Simulation summary

HSE06 predicts that Y3GaTe6 (space group Cmc2_1, No. 36) has a theoretical least direct gap of 1.54 eV.

r2SCAN gives a (10-11) slab of Y7In2CN4 (space group P-3m1, No. 164) a surface energy of 1.2 J/m2.

r2SCAN predicts that a (20-21) slab of Cu3Ga (space group P6_3/mmc, No. 194) has a surface energy of 1.4 J/m2.

r2SCAN gives magnesium hexafluorotitanate (MgTiF6) (space group R-3, No. 148) (temperature: 300) a lattice thermal conductivity along c at 300 K by the Boltzmann equation in r2SCAN of 4.90 W/(m K).

r2SCAN predicts that TiGe7O16 (space group Cmmm, No. 65) (temperature: 300) has a lattice thermal conductivity in its best direction at 300 K by the Boltzmann equation in r2SCAN of 30.19 W/(m K), a mean lattice thermal conductivity with one isotope of each element at 300 K by the Boltzmann equation in r2SCAN of 27.46 W/(m K), a share of the heat-carrying phonons' scattering that is by four-phonon collisions at 300 K by the Boltzmann equation in r2SCAN of 3.8 %, a free path beyond which half of the heat is carried at 300 K by the Boltzmann equation in r2SCAN of 72.6 nm, a lattice thermal conductivity along a at 300 K by the Boltzmann equation in r2SCAN of 24.86 W/(m K) and a lattice thermal conductivity along b at 300 K by the Boltzmann equation in r2SCAN of 24.70 W/(m K).

r2SCAN gives quartz (silica) (space group P3_121, No. 152) (temperature: 600) a lattice thermal conductivity in its best direction at 600 K by the Boltzmann equation in r2SCAN of 4.53 W/(m K), a mean lattice thermal conductivity with one isotope of each element at 600 K by the Boltzmann equation in r2SCAN of 3.43 W/(m K), a share of the heat-carrying phonons' scattering that is by four-phonon collisions at 600 K by the Boltzmann equation in r2SCAN of 35.0 %, a free path beyond which half of the heat is carried at 600 K by the Boltzmann equation in r2SCAN of 2.5 nm, a lattice thermal conductivity along a at 600 K by the Boltzmann equation in r2SCAN of 2.86 W/(m K) and a lattice thermal conductivity along b at 600 K by the Boltzmann equation in r2SCAN of 2.86 W/(m K).

r2SCAN predicts that Zn3Ta2Se3 (space group Pmc2_1, No. 26) has a density of 7.73 g/cm³, an energy above competing phases of 155 meV/atom, a cohesive energy of 3.97 eV/atom and a states at Fermi level of 0.27 per eV per atom.

DD-r2SCANH with spin-orbit coupling predicts that Ag2ZnGeS4 (space group I-42m) has a theoretical band gap of 2.0 eV. Experiment gives it a band gap of 2.5 eV (tetragonal).